1. orthorhombic Ba2BiTaO6 (Pmm2): rSCAN (remark: doubtful) harmonic average of the effective mass of holes over crystal directions 1.090 m_0
2. monoclinic Mg5SnSTeSe4 (Cm): PBEsol harmonic average of the effective mass of holes over crystal directions 0.414 m_0
3. rhombohedral MgIn2SiO6 (R-3): r2SCAN+rVV10 harmonic average of the effective mass of holes over crystal directions 2.162 m_0
4. alpha-silver antimony disulfide (C2/c), under biaxial strain of +2.4% in the (100) plane, other dimensions fixed: PBEsol (remark: doubtful) harmonic average of the effective mass of holes over crystal directions 0.735 m_0
5. rhombohedral MgLa2SnO6 (R-3): r2SCAN (remark: doubtful) harmonic average of the effective mass of holes over crystal directions 1.673 m_0
6. orthorhombic InGa4P2As3 (Imm2), -1.5% isotropic strain within the (001) plane: r2SCAN harmonic average of the effective mass of holes over crystal directions 0.165 m_0, elastic strain energy 4.124 meV atom⁻¹, average in-plane stress (σ_xx + σ_yy)/2 (tensile > 0) -1.927 GPa
7. orthorhombic Ag2SnTe3 (Cmc2_1): r2SCAN (remark: doubtful: the gap is so narrow that the bands may be inverted) harmonic average of the effective mass of holes over crystal directions 1.021 m_0
8. orthorhombic monobromosilane (Cmc2_1): LDA harmonic average of the effective mass of holes over crystal directions 0.970 m_0
9. BaAl2O4 (P6322), +2.4% biaxial strain in the (0001) plane: PBEsol (remark: doubtful) harmonic average of the effective mass of holes over crystal directions 2.675 m_0
10. tetragonal MgMnSe2 (P-4m2), +1% isotropic strain within the (001) plane: TASK harmonic average of the effective mass of holes over crystal directions 0.515 m_0, maximum atom-resolved spin moment 4.467 Bohr magnetons
11. monoclinic Cd4Mg3ZnS2Te6 (Cm): GLLB-SC harmonic average of the effective mass of holes over crystal directions 0.359 m_0
12. GaAl3P2Sb2 (Amm2), -3% uniaxial strain along [001]: PBEsol harmonic average of the effective mass of holes over crystal directions 0.217 m_0, elastic strain energy 4.525 meV atom⁻¹, σ (uniaxial, tension positive) -1.908 GPa
13. FeBiTe (P21/c): revTPSS (remark: doubtful: the gap is so narrow that the bands may be inverted) harmonic average of the effective mass of holes over crystal directions 0.505 m_0
14. Al2WO6 (P-31m): PBEsol harmonic average of the effective mass of holes over crystal directions 0.804 m_0, Hill shear modulus 172.4 GPa, VRH Young's modulus 422.8 GPa, elastic modulus C11 460.3 GPa, elastic modulus C12 144.4 GPa
15. rhombohedral Al7PAs6 (R3m), +1% isotropic strain within the (0001) plane: PBEsol harmonic average of the effective mass of holes over crystal directions 0.267 m_0, elastic strain energy 2.186 meV atom⁻¹, average in-plane stress (σ_xx + σ_yy)/2 (tensile > 0) 1.575 GPa
16. rhombohedral SrCa2Al4O9 (R32): PBEsol harmonic average of the effective mass of holes over crystal directions 2.408 m_0